{"formula": "iridium zinc silicide Ir2ZnSi2", "sg": "P-3m1, #164", "xc": "PBE", "lattice parameter a [angstrom]": 4.009, "density ρ [g cm⁻³]": 11.07, "mean distance to the closest neighbouring atom [angstrom]": 2.423, "shortest bond length from Ir to its first coordination sphere [angstrom]": 2.385, "longest Ir bond length in the first coordination shell [angstrom]": 2.575}
{"formula": "alpha-LiGaO2", "experiment": "a = 2.911, c = 14.47 Å (α, trigonal); LiGaO2 (orthorhombic, class 2mm, Pna21): density = 4.19 g/cm³", "xc": "PBEsol", "lattice parameter a [angstrom]": 2.912, "cell length c [angstrom]": 14.42, "density ρ [g cm⁻³]": 5.111, "mean distance to the closest neighbouring atom [angstrom]": 2.035}
{"formula": "cobalt tantalum oxide CoTa2O6", "sg": "C2/m, #12", "case": "(001) plane strained biaxially by -0.8%", "xc": "PBEsol", "lattice parameter a [angstrom]": 9.718, "b [angstrom]": 3.723, "cell length c [angstrom]": 6.531, "density ρ [g cm⁻³]": 8.010, "mean distance to the closest neighbouring atom [angstrom]": 1.878, "shortest bond length from Ta to its first coordination sphere [angstrom]": 1.824}
{"formula": "Ni6Si2Ge", "sg": "P-6, #174", "case": "P = 20 GPa", "xc": "PBEsol", "remark": "doubtful: the k-mesh, or the interpolation on it, may be too coarse", "lattice parameter a [angstrom]": 6.335, "cell length c [angstrom]": 2.616, "longest Ni bond length in the first coordination shell [angstrom]": 2.616}
{"formula": "CaFe2Ni3As3", "sg": "Cmcm", "xc": "PBE", "lattice parameter a [angstrom]": 3.681, "b [angstrom]": 12.34, "cell length c [angstrom]": 11.78}
{"formula": "niobium tungsten telluride NbWTe4", "sg": "P-6m2, #187", "xc": "rev-vdW-DF2", "lattice parameter a [angstrom]": 3.600, "cell length c [angstrom]": 13.89, "density ρ [g cm⁻³]": 8.383, "mean distance to the closest neighbouring atom [angstrom]": 2.770, "shortest bond length from W to its first coordination sphere [angstrom]": 2.748, "longest W bond length in the first coordination shell [angstrom]": 2.748}
{"formula": "WVS3Se", "sg": "P3m1", "xc": "PBE+D3(BJ)", "lattice parameter a [angstrom]": 3.177, "cell length c [angstrom]": 12.10, "density ρ [g cm⁻³]": 6.434, "mean distance to the closest neighbouring atom [angstrom]": 2.393}
{"formula": "In5AlP5As", "sg": "P3m1, #156", "xc": "PBEsol", "lattice parameter a [angstrom]": 4.131, "cell length c [angstrom]": 20.26, "density ρ [g cm⁻³]": 4.609, "mean distance to the closest neighbouring atom [angstrom]": 2.505, "shortest bond length from In to its first coordination sphere [angstrom]": 2.536, "longest In bond length in the first coordination shell [angstrom]": 2.620}